Within DFT (r2SCAN), a neutral Al-on-As antisite in GaAl3P2As2 (P-4m2) (32-atom cell, from the pure elements) (remark: doubtful) is found to have a ΔE_f of 4.00 eV.
Substitutional Bi on the Se site (site 4 of 4) in In3GaTe2Se2 (P3m1, trigonal) (1 out of 12) was studied in PBEsol+D3(BJ) (remark: doubtful), where its net magnetic moment of the simulation cell (spin only) equals 0.312 μ_B and its max. atomic spin moment m_s equals 0.033 μ_B.
Substitutional Cu on the Zn site (site 1 of 7) in MgZn7O8 (R3m, rhombohedral) (1 out of 21) was studied in DFT (r2SCAN), where its a equals 3.223 Å, its cell length c equals 63.01 Å, its mean dopant–neighbour distance over the 4 closest atoms equals 1.974 Å and its relative change in volume per atom equals -0.202 %.
Substitutional Sr on the Sc site in orthorhombic perovskite YScO3 (1 out of 8) was studied in DFT (r2SCAN), where its net magnetic moment of the simulation cell (spin only) equals 1 μ_B and its max. atomic spin moment m_s equals 0.582 μ_B.
Within DFT (r2SCAN), a neutral Sn-on-In antisite defect in BaPt2InSn (P-1, triclinic) (supercell size: 30 atoms) is found to have a mean radial shift ⟨Δr⟩ of the defect's first neighbours (negative if inward) of -0.035 Å and a maximum atomic displacement in the host lattice of 0.043 Å.
A neutral O interstitial in LiCaGaF6 (P312) (27-atom cell, from the pure elements) was studied in DFT (r2SCAN), where its ΔE_f equals 2.75 eV.
Fr2Ni3Te4 (Fmmm, orthorhombic) was studied in DFT (r2SCAN), where its average electron effective mass equals 0.74 m_e.
The neutral Se vacancy (site 4 of 7) in Cd6HgSe7 (R3m, rhombohedral) (42-atom supercell, referenced to the pure elements) was studied in DFT-PBEsol, where its ΔE_f equals 2.66 eV.
Substitutional C on the N site in Mn3SnN (Pm-3m, cubic) (1 out of 7) was studied in hybrid DFT (HSE06), where its net magnetic moment of the simulation cell (spin only) equals 68.28 μ_B and its max. atomic spin moment m_s equals 3.077 μ_B.
MgNb2Ir3 (P4/mmm, tetragonal) was studied in PET-OMAD-S (machine-learned potential), where its volume equals 15.4 Å³/atom.
Mo substituting for Zr (8-fold site) in Zr5Ge4 (P63/mcm) (1 in 20) was studied in r2SCAN+SOC (remark: doubtful), where its ΔE_sub equals 1.04 eV.
Within DFT (LDA), Hf5Se7Te3 (P3m1, trigonal) is found to have a density of states within about 0.4 eV of the Fermi energy of 0.226 states/eV per atom.
Within hybrid DFT (HSE06), Rh substituting for Au in Au (Im-3m) (1 in 32) is found to have a ΔE_sub of 0.61 eV.
Within EV93, a nanosheet of HfSeHBr (remark: doubtful) is found to have an electron affinity χ of 3.43 eV.
Substitutional Cu on the Zn site in Sr4Zn (I4/mmm, tetragonal) (1 out of 5) was studied in DFT-PBEsol, where its density of states within about 0.4 eV of the Fermi energy equals 1.086 states/eV per atom.
The (001) face of LaIrIn2 (Cmcm, orthorhombic) (12.2 Å slab) was studied in DFT-PBEsol, where its E_vac − E_F equals 3.86 eV.
Within PBEsol+DMFT, the (010) face of VMoO5 (Cm, monoclinic) (5.6 Å slab) is found to have a highest long-lived on-site d-electron moment in the paramagnetic (PM) phase of 0.278 μ_B, a maximum equal-time d-shell moment of 1.583 μ_B and a quasiparticle mass enhancement factor m*/m_b of 1.444.
Within DFT (r2SCAN), Mg3V2O8 (R-3m) is found to have a G_VRH of 70.80 GPa, a VRH Young's modulus of 178.8 GPa, a C11 of 210.5 GPa, a C12 of 69.63 GPa, a C13 of 83.49 GPa and a C33 of 241.4 GPa.
VSn (P6/mmm, hexagonal) was studied in DFT (r2SCAN) (remark: doubtful: the average over energy may be far from the value at the Fermi level itself, and can even change the other way), where its density of states within about 0.2 eV of the Fermi energy equals 0.763 states/eV per atom.
The (110) face of VW2GeSi5 (I4mm, tetragonal) (4.5 Å slab) was studied in DFT (r2SCAN), where its ⟨d_NN⟩ equals 2.502 Å, its film thickness t from the outermost nuclear positions equals 3.058 Å and its minimum distance between any two atoms equals 2.383 Å.
Within DFT (r2SCAN), substitutional Se on the Br site (6-fold site) in RbLiBr2 (P4/nmm, tetragonal) (1 out of 16) is found to have a net magnetic moment of the simulation cell (spin only) of 1 μ_B and a max. atomic spin moment m_s of 0.577 μ_B.
Within DFT (r2SCAN), KNaLiAu3P2 (R3m, rhombohedral) is found to have a volume of 22.6 Å³/atom.
The (100) face of CsK2AsO4 (I-42m, tetragonal) (6.4 Å slab) was studied in DFT-PBEsol, where its γ_surf equals 0.28 J m⁻².
Within OFR2, the (110) surface of WO2 (Fm-3m) (6.9 Å film) is found to have a density of states within about 0.2 eV of the Fermi energy of 0.668 states/eV per atom.
Within DFT (r2SCAN), a neutral Zn-on-Cu antisite defect (site 2 of 6) in Mg3Cu8Zn (Cm, monoclinic) (36-atom supercell, referenced to the pure elements) is found to have a ΔE_f of -0.22 eV.
Within SCAN, InGaSSe (Pmn21) (remark: doubtful: it includes the strain energy of another functional's geometry) is found to have a formation energy of -0.57 eV per atom.
CaFeGaO4 (Cmcm, orthorhombic) was studied in hybrid DFT (HSE06), where its calculated maximum gap around the Fermi energy equals 4.155 eV, its calculated energy gap between occupied and unoccupied states equals 4.155 eV and its max. atomic spin moment m_s equals 3.963 μ_B.
InGa5S8 (P2/m, monoclinic) was studied in DFT (LDA), where its calculated VBM–CBM gap equals 0.00 eV.
Substitutional Ga on the Si site in Fe6AlSi (P4/mmm, tetragonal) (1 out of 4) was studied in PET-OMat-S (machine-learned potential), where its ΔE_sub equals 0.61 eV.
Within hybrid DFT (HSE06), the (100) face of PtAu3In2 (C2/m, monoclinic) (12.7 Å slab) (remark: doubtful: it includes the strain energy of another functional's geometry) is found to have a γ_surf of 0.87 J m⁻².
ThIrSi3 (I4mm) was studied in DFT-PBEsol, where its density of states within about 0.2 eV of the Fermi energy equals 0.409 states/eV per atom.
Within DFT (r2SCAN), the neutral F vacancy (site 3 of 5) in BaAgF5 (P-1, triclinic) (28-atom supercell, referenced to the pure elements) (remark: doubtful: a label or description may not fit the structure that was computed) is found to have a ΔE_f of 1.81 eV.